- isolated Ni atom adsorbed on 1L-WS₂ at +3% biaxial strain: PBEsol (remark: the same calculation in r2SCAN+rVV10 missed its lab check on barriers) Ed (hopping, easiest direction) 0.879 eV
- titanium adatom on palladium (111): PBEsol (remark: the same calculation in r2SCAN+rVV10 missed its lab check on barriers) Ed (hopping, easiest direction) 0.179 eV